Calculated properties

Calculations on the (110) surface of InAlN2 (space group I-42d) (8.3 Å film) with DFT-PBEsol yield a surface energy per unit area of 1.93 J/m².
Calculations on NiIn₂ (space group I4/mcm) with DFT-PBEsol yield a formation energy of -0.15 eV atom⁻¹.
Calculations on the (001) surface of Ti3CN2 (space group Immm) (13.5 Å film) with WC yield a density of states N(E) averaged over approximately E_F ± 0.2 eV of 0.383 states/eV per atom.
With HSE06@PBE, we obtain for a (0001) thin film of Si₃N₄ (t ≈ 7 Å, outermost N atoms replaced with P) a CBM depth below vacuum of 3.93 eV.
With SevenNet-0 (machine-learned potential), we obtain for neutral antisite Pb on the S sublattice (4-fold site) in PbZnS₂ (space group P6₃mc) (32-atom host supercell, chemical potentials taken from the elemental phases) (remark: doubtful: it includes the strain energy of another functional's geometry) a formation energy of 2.37 eV.
Calculations on a (11-20)-oriented InAuSb₂ surface (space group P3m1) (thickness t = 6.4 Å) with PET-OMat-S (machine-learned potential) yield a surface energy per unit area of 0.22 J/m².
Calculations on a neutral N vacancy (site 3 of 8) in InGa7N8 (space group P3m1) (48-atom cell, from the pure elements) with DFT (LDA) yield a formation energy of 4.25 eV.
With DFT-PBEsol, we obtain for Ta₄Nb₂N₃ (space group C2/m) (remark: doubtful: it includes the strain energy of another functional's geometry) a formation energy of -1.06 eV atom⁻¹.
With PBE+D3(BJ), we obtain for a (010)-oriented Al₂AsP surface (space group Pmc2₁) (thickness t = 13.6 Å) a calculated minimum direct energy gap of 1.604 eV.
Calculations on neutral antisite Ni on the Al sublattice (next to 6 Co and 2 Ni) in Co₂Ni₃Al₅ (space group Cmmm) (40-atom host supercell, chemical potentials taken from the elemental phases) with MACE-MPA-0 (machine-learned potential) yield a formation energy of 1.36 eV.
Calculations on In₃GaO₆ (space group R3) with DFT-PBEsol yield an average volume per atom of 11.9 Å^3/atom.
Calculations on the (10-10) surface of alpha-Ta2C (space group P-3m1) (10.7 Å film) with DFT-PBEsol yield a surface energy per unit area of 3.93 J/m².
Calculations on the (110) surface of TiS2 (space group I-42d) (5.7 Å film) with DFT-PBEsol yield a mean nearest-neighbour (NN) spacing of 2.273 Å, a slab thickness between the outermost nuclei of 3.181 Å and a smallest interatomic separation of 2.269 Å.
Calculations on the (11-20) surface of Ti2Co2NiSi4 (space group P3m1) (7.5 Å film) with DFT-PBE yield a calculated VBM–CBM gap of 0.00 eV.
With PBEsol+D3(BJ), we obtain for Al₂GaAs₃ (space group Cc) (remark: doubtful) a conduction-band effective mass of 0.32 m0.
Calculations on a sheet of Janus PtSSe (space group P3m1) (5 layers) with DFT-PBE yield a density of states N(E) averaged over approximately E_F ± 0.2 eV of 0.168 states/eV per atom.
Calculations on the (100) surface of HfZrO4 (space group Pmmn) (7.1 Å film) with PBE0@PBE yield a calculated minimum direct energy gap of 6.226 eV.
With DFT-PBEsol, we obtain for a Cl atom occupying a Te lattice site (site 3 of 3) in SnPtS₂Te₂ (space group Cm) (sublattice concentration 1/8) a lattice parameter along the a axis of 13.01 Å, a unit-cell parameter b of 7.622 Å, a lattice constant c of 7.703 Å, a mean distance between the dopant and its 3 nearest neighbours of 2.745 Å and a lattice volume change on a per-atom basis of -1.174 %.
Calculations on the (11-20) surface of GaBSb2 (space group R3m) (8.0 Å film) with WC (remark: doubtful: it includes the strain energy of another functional's geometry) yield a surface energy per unit area of 0.53 J/m².
Calculations on a Ta atom occupying a W lattice site in WMoO₆ (space group P4cc) (sublattice concentration 1/4) with RPBE (remark: doubtful) yield a total spin magnetic moment of the cell of 0.468 μ_B and a largest on-site spin moment of 0.049 μ_B.
Calculations on LiLaIn₃Ga₃ (space group P-4m2) with DFT-PBEsol yield a density of states N(E) averaged over approximately E_F ± 0.4 eV of 0.442 states/eV per atom and a LiLaIn₆–LiLaGa₆ mixing energy (P4/mmm endmembers as reference) of 17.71 meV/atom.
Calculations on a sheet of Mo2SSe2Te (space group P21/m) (1 layer) with PBE+D3(BJ) yield a calculated VBM–CBM gap of 1.37 eV.
With rev-vdW-DF2, we obtain for a Nb atom occupying a Sn lattice site in Sn₂GeSe₆ (space group P-3m1) (sublattice concentration 1/8) (remark: doubtful: the average over energy may be far from the value at the Fermi level itself, and can even change the other way) a density of states N(E) averaged over approximately E_F ± 0.4 eV of 0.299 states/eV per atom.
With rev-vdW-DF2, we obtain for α-MoB2 (space group P6/mmm) a calculated VBM–CBM gap of 0.00 eV. In the lab, it shows a band gap of 0 eV (hexagonal, metallic, no gap).
Calculations on PtZnSn₂ (space group P-3m1) with DFT-PBEsol (remark: doubtful: it includes the strain energy of another functional's geometry) yield a formation energy of -0.28 eV atom⁻¹.
Calculations on a (10-10)-oriented SnGe surface (space group P6₃mc) (3.7 Å thick hydrogen-passivated film) with PBE+D3 yield an ionization energy of 4.58 eV.
Calculations on neutral antisite Ru on the Ir sublattice (site 3 of 3) in Ru₃Ir₅ (space group Amm2) (32-atom supercell, Ir-rich conditions) with DFT-PBEsol yield a formation energy of -0.11 eV.
With DFT (LDA), we obtain for the (100) surface of rutile VO2 (space group P42/mnm) (11.4 Å film) (remark: doubtful) a density of states N(E) averaged over approximately E_F ± 0.2 eV of 0.670 states/eV per atom.
With DFT (LDA), we obtain for a (11-20)-oriented ZrTiN₂ surface (space group R-3m) (thickness t = 9.3 Å) (remark: doubtful) a density of states N(E) averaged over approximately E_F ± 0.2 eV of 0.348 states/eV per atom.
Calculations on a (110)-oriented rocksalt SnTe surface (thickness t = 6.8 Å) with DFT-r2SCAN yield a mean nearest-neighbour (NN) spacing of 3.097 Å, a slab thickness between the outermost nuclei of 4.300 Å and a smallest interatomic separation of 3.079 Å.
With DFT-PBEsol, we obtain for a (11-20)-oriented HfWN₂ surface (space group P-6m2) (thickness t = 4.4 Å) a workfunction of 3.50 eV.
Calculations on a (11-20)-oriented ScAl₃N₄ surface (space group P3m1) (thickness t = 6.4 Å) with DFT-r2SCAN yield a calculated minimum direct energy gap of 3.075 eV.